DFT results

[PBEsol ΔSCF on r²SCAN+rVV10 geometries] amorphous SiO₂ surface at a coverage of 4.1 OH per nm², C atom (in C3H9OSi; bonded to 2 H, O and C) of the adsorbed product of the step O-H* + SiHMe(OEt)2 → O-SiHMe(OEt)* + EtOH, coverage 0.69 per nm² (remark: not checked against measurements; one small patch, and a learned potential made the glass; the surface is metastable, as it has a lower form; the product may have lower forms): core-level C 1s binding-energy shift (relative to C bonded to 2 H, O and C in gaseous SiHMe(OEt)2) = -0.09 eV
[PBEsol ΔSCF on r²SCAN+rVV10 geometries] aminated monoclinic HfO2(001), with 3.8 bridging NH2 and 3.8 bridging OH per nm², C atom (bonded to 3 F and C; one of 2 alike) of intact adsorbed hexafluoroacetylacetone (enol), coverage 0.95 per nm² (remark: not checked against measurements; the surface is metastable, as it has a lower form; at best metastable, as a reacted form is lower; a bond of the surface opens): carbon 1s core-level shift relative to C bonded to 3 F and C in hexafluoroacetylacetone vapour, averaged over 2 such atoms = -2.53 eV
[r²SCAN ΔSCF on r²SCAN+rVV10 geometries] Mo(110)-(2×1) with 0.5 ML of O in threefold hollow sites, C atom (bonded to H and 2 C, and to 2 Mo of the surface) of intact adsorbed (benzene)(1,3-cyclohexadiene)ruthenium, coverage 0.89 per nm² (remark: not checked against measurements; partly dissociated, with a bond stretched by over 18%; at best metastable, as a reacted form is lower): core-level C 1s binding-energy shift (relative to C bonded to H, 2 C and Ru in gaseous Ru(C6H6)(chd), a mean over 6 such atoms, after adding the adsorbate-free surface's work function) = -1.17 eV, initial-state part of the C 1s shift (relative to C bonded to H, 2 C and Ru in gaseous Ru(C6H6)(chd), a mean over 6 such atoms, after adding the adsorbate-free surface's work function) = 1.15 eV, final-state (screening) part of the C 1s shift (relative to C bonded to H, 2 C and Ru in gaseous Ru(C6H6)(chd), a mean over 6 such atoms, after adding the adsorbate-free surface's work function) = -2.32 eV
[HSE06 ΔSCF on r²SCAN+rVV10 geometries] hydroxylated anatase TiO2(001), with 4.7 terminal OH per nm², C atom (in C11H19O2Ti; bonded to 3 C and Ti; one of 5 alike) of the adsorbed product of the step O-Ti(C5Me5)(OMe)2* + H2O → O-Ti(C5Me5)(OH)(OMe)* + MeOH (earlier: Ti(C5Me5)(OMe)3 binds at O-H and loses OMe as MeOH), coverage 0.78 per nm² (remark: not checked against measurements; the real surface's full reconstruction is left out; the product may have lower forms): core-level C 1s binding-energy shift (relative to C bonded to 3 C and Ti in gaseous Ti(C5Me5)(OMe)3) = 0.84 eV
[HSE06 ΔSCF on r²SCAN+rVV10 geometries] unfunctionalized (0001) face of hexagonal La₂O₃, C atom (in C5H7O2; bonded to O and 2 C; one of 2 alike) of reacted acetylacetone (enol) (split into C5H7O2 (on La) and H (on O)), coverage 0.83 per nm² (remark: not checked against measurements; other products may be lower; a little less sure, as it converged slowly): C 1s XPS chemical shift vs. C bonded to O and 2 C in gaseous acetylacetone, C–O 1.25 Å, C–C 1.43–1.50 Å = -1.09 eV
[RPBE ΔSCF on r²SCAN+rVV10 geometries] clean NiSi(010) (Pnma setting, b the shortest axis), C atom (bonded to H and 2 C; one of 2 alike) of intact adsorbed Pt(MeCp)Me3, coverage 0.89 per nm² (remark: not checked against measurements; the thin slab distorts; the surface is metastable, as it has a lower form; partly dissociated, with a bond stretched by over 18%; at best metastable, as a reacted form is lower): core-level C 1s binding-energy shift (relative to C bonded to H, 2 C and Pt in gaseous Pt(MeCp)Me3, C-C 1.43 Å, C-Pt 2.33 Å, after adding the adsorbate-free surface's work function) = -1.47 eV
[HSE06 ΔSCF on r²SCAN+rVV10 geometries] hydroxylated monoclinic ZrO2(-111), with 4.5 bridging OH per nm², C atom (bonded to 2 H, N and C; one of 3 alike) of intact adsorbed NEt3, coverage 0.75 per nm² (remark: not checked against measurements): core-level C 1s binding-energy shift (relative to C bonded to 2 H, N and C in gaseous NEt3) = -0.66 eV
[PBEsol ΔSCF on r²SCAN+rVV10 geometries] Ru(0001), with a quarter layer of O in hcp hollows (2×2), C atom (bonded to 3 H and N; one of 8 alike) of intact adsorbed Zr(NMe2)4, coverage 0.99 per nm² (remark: not checked against measurements): core-level C 1s binding-energy shift (relative to C bonded to 3 H and N in gaseous Zr(NMe2)4, a mean over 8 such atoms, after adding the adsorbate-free surface's work function) = -0.96 eV
[PBEsol ΔSCF on r²SCAN+rVV10 geometries] bare α-Al2O3(0001), C atom (bonded to O and Co; C-O 1.17 Å, C-Co 1.74 Å; one of 2 alike) of intact adsorbed dicobalt hexacarbonyl tert-butylacetylene, coverage 0.73 per nm² (remark: not checked against measurements; a bond of the surface opens; less sure, as electrons probably drifted into a level that the hole pulls down): core-level C 1s binding-energy shift (relative to C bonded to O and Co in gaseous CCTBA, a mean over 6 such atoms) = -0.05 eV
[RPBE ΔSCF on r²SCAN+rVV10 geometries] bare Rh(111), C atom (in C8H13Pt; bonded to 3 C and Pt) of the adsorbed product of the step Pt(MeCp)Me3 → Pt(MeCp)Me2* + Me*, coverage 1.01 per nm² (remark: not checked against measurements; the product may have lower forms; a charge-transfer final state, so the main line may lie higher): core-level C 1s binding-energy shift (relative to C bonded to 3 C and Pt in gaseous Pt(MeCp)Me3, after adding the adsorbate-free surface's work function) = -1.52 eV
[r²SCAN ΔSCF on r²SCAN+rVV10 geometries] β-Si₃N₄ (0001) facet functionalized with NH₂ at 6.0/nm² and NH at 6.0/nm², C atom (in a molecule with no bond to the surface; bonded to 2 H, C and Ru; one of 2 alike) of intact adsorbed (2,4-dimethylpentadienyl)(ethylcyclopentadienyl)ruthenium, coverage 0.67 per nm² (remark: not checked against measurements): core-level C 1s binding-energy shift (relative to C bonded to 2 H, C and Ru in gaseous Ru(EtCp)(dmpd)) = -0.69 eV, initial-state part of the C 1s shift (relative to C bonded to 2 H, C and Ru in gaseous Ru(EtCp)(dmpd)) = 0.07 eV, final-state (screening) part of the C 1s shift (relative to C bonded to 2 H, C and Ru in gaseous Ru(EtCp)(dmpd)) = -0.76 eV